{"compound": "monoclinic TaTe4Ti", "space_group": "P2/m", "method": "r²SCAN+rVV10", "compression modulus [GPa]": 33}
{"compound": "cubic cesium strontium bromide", "method": "r²SCAN+rVV10", "total magnetic moment per atom [Bohr magnetons per atom]": 0.00}
{"compound": "trigonal BaMg2Sb2", "space_group": "P-3m1", "method": "r2SCAN", "compression modulus [GPa]": 40}
{"compound": "monoclinic AgBa2Br3", "space_group": "P21/m", "method": "r²SCAN+rVV10", "density ρ [g/cm3]": 5.05, "energy relative to competing phases [meV atom⁻¹]": 136, "cohesive energy (E_coh) [eV per atom]": 3.86}
{"compound": "orthorhombic GeSi4Th3", "space_group": "Amm2", "method": "HSE06", "density ρ [g/cm3]": 8.38, "energy relative to competing phases [meV atom⁻¹]": 20}
{"compound": "rhombohedral nickel dinitrate (Ni(NO3)2)", "space_group": "R-3", "method": "r²SCAN+U+rVV10", "computed min. direct gap [eV]": 3.73}
{"compound": "Bi2SeS3", "space_group": "Cmc21", "system": "(001) surface", "method": "r²SCAN+rVV10", "surface formation energy [J m⁻²]": 0.29}
{"compound": "hexagonal tantalum(V) oxide (Ta2O5)", "space_group": "P6/mmm", "system": "(11-21) face", "method": "r2SCAN", "remark": "may be polar", "surface formation energy [J m⁻²]": 2.23}
{"compound": "monoclinic As8BrIn23MnSe23", "space_group": "Cm", "method": "r²SCAN+rVV10", "compression modulus [GPa]": 32}
{"compound": "orthorhombic bismuth antimonate (BiSbO4)", "space_group": "Pnna", "method": "HSE06", "computed min. direct gap [eV]": 4.28, "density ρ [g/cm3]": 8.14}
{"compound": "(01-12)-oriented rhombohedral H3KO4Ti surface", "space_group": "R3", "method": "r2SCAN", "surface formation energy [J m⁻²]": 0.22}
{"compound": "cubic cadmium thioindate (CdIn2S4)", "space_group": "Fd-3m", "method": "r2SCAN", "computed min. direct gap [eV]": 1.88, "measured": "smallest direct gap = 2.62 eV (300 K, absorption)"}
{"compound": "trigonal Se3Te", "space_group": "P3121", "method": "r²SCAN+rVV10", "density ρ [g/cm3]": 5.24, "energy relative to competing phases [meV atom⁻¹]": 35, "cohesive energy (E_coh) [eV per atom]": 2.61}
{"compound": "α-stannous tungstate", "method": "HSE06", "computed min. direct gap [eV]": 2.41, "density ρ [g/cm3]": 7.31, "energy relative to competing phases [meV atom⁻¹]": 11, "measured": "SnWO4 (β, P213): band gap = 2.7 eV (approximate)"}
{"compound": "cubic As3Ti4", "space_group": "I-43d", "method": "r2SCAN", "computed bandgap energy [eV]": 0.00}
{"compound": "monoclinic Ge2Li2Mg3Se8", "space_group": "P21", "method": "r2SCAN", "density ρ [g/cm3]": 3.74, "energy relative to competing phases [meV atom⁻¹]": 34, "cohesive energy (E_coh) [eV per atom]": 3.41}
{"compound": "orthorhombic RaS3Zr", "space_group": "Pnma", "method": "r²SCAN+rVV10", "density ρ [g/cm3]": 5.37, "energy relative to competing phases [meV atom⁻¹]": -17, "cohesive energy (E_coh) [eV per atom]": 5.49}
{"compound": "VCoSb", "space_group": "F-43m", "method": "r2SCAN", "ΔH_f [eV per atom]": -0.18}
{"compound": "cubic H3MgNi", "space_group": "Pm-3m", "method": "r2SCAN", "compression modulus [GPa]": 119}
{"compound": "MgHf7O6N6", "space_group": "Pa-3", "method": "r2SCAN", "electron effective mass in the lightest direction [m0]": 0.60, "heaviest principal electron mass [m0]": 0.60, "energy separation to the next conduction band at the CBM [eV]": 0.35, "minimum CB to CB+1 separation ΔE_min around the CBM [eV]": 0.33, "energy of the lowest opposite-spin conduction state above the conduction band minimum [eV]": 0.00, "effective hole mass m_h* along the direction of smallest mass [m0]": 1.98}
{"compound": "CuAl5Te4S4", "space_group": "P1", "method": "derived from HSE06, and from the study of doping limits (r²SCAN+rVV10, against HSE06's band edges)", "Fermi energy range ΔE_F between the two doping limits [eV]": 0.92}
{"compound": "(10-13)-oriented trigonal BiCl3S4W2 surface", "space_group": "P312", "method": "r2SCAN", "remark": "may be polar", "surface formation energy [J m⁻²]": 0.43}
{"compound": "Ni5Al2O8", "space_group": "Immm", "method": "r²SCAN+U", "compression modulus [GPa]": 200}
{"compound": "monoclinic AuBi3Pd", "space_group": "P21/m", "method": "r²SCAN+rVV10", "compression modulus [GPa]": 64}